Simulation summary

compound; system; functional; remark; result
otherwise H-passivated 4H-SiC(0001) surface with bilayer-high steps; reaction SiF4(g) → SiF3* + F* (dissociative adsorption) at two neighbouring atoms of a step's edge (bare C and bare C), 2.62 nm² surface cell; r2SCAN+rVV10; -; "Si-C distance at the transition state (a bond that the reaction forms) 2.42 Å; F-C distance at the transition state (a bond that the reaction forms) 2.70 Å; Si-F distance at the transition state (a bond that the reaction breaks) 1.63 Å; lower bound on the transition state's imaginary frequency 583 cm-1"
α-cristobalite SiO2(101) surface with a coverage of 4.9 F/nm²; "etch step (*O)2SiF2 + CF2(g) → (*O)SiF2-CF2-*O (CF2 inserting into the Si-O back bond; once the site has reacted with 1 HF), 1.63 nm² surface cell"; r2SCAN+rVV10; -; "Si-C distance at the transition state (a bond that the reaction forms) 1.90 Å; O-C distance at the transition state (a bond that the reaction forms) 1.61 Å; Si-O distance at the transition state (a bond that the reaction breaks) 1.85 Å"
uncovered Pt(111) surface; "reaction SiMe3* → SiMe2* + Me* (further dissociation; following SiMe3(NMe2) → SiMe3* + NMe2*; the grafted Si is bonded to one Pt of the surface), 1.07 nm² surface cell"; r2SCAN+rVV10; its electronic state is in doubt; "Si-C distance at the transition state (a bond that the reaction breaks) 2.04 Å; lower bound on the transition state's imaginary frequency 139 cm-1"
bare WC(0001), ending in W; reaction SiMe3(NMe2) → SiC4H12N* + CH3* (SiMe3(NMe2) = (dimethylamino)trimethylsilane), 0.88 nm² supercell; r2SCAN+rVV10; -; "Si-C distance at the transition state (a bond that the reaction breaks) 2.14 Å; lower bound on the transition state's imaginary frequency 167 cm-1"
Si(111) with a full layer of F, one on each top Si atom; etch step (*Si)3SiF + CF2(g) → (*Si)2SiF-CF2-*Si (CF2 inserting into the Si-Si back bond), 1.15 nm² surface cell; r2SCAN+rVV10; -; "Si-C distance at the transition state (a bond that the reaction forms, shorter of two) 2.05 Å; Si-C distance at the transition state (a bond that the reaction forms, longer of two) 3.12 Å; Si-Si distance at the transition state (a bond that the reaction breaks) 2.42 Å; lower bound on the transition state's imaginary frequency 29 cm-1"